Simulation summary

* TiCr3N4 [Pm-3m]: GGA-PBEsol (remark: not the ground state) calculated bandgap energy 0.00 eV
* ordered In0.75Ga0.25Te0.25Se0.75 [Pm, #6]: HSE calculated bandgap energy 1.51 eV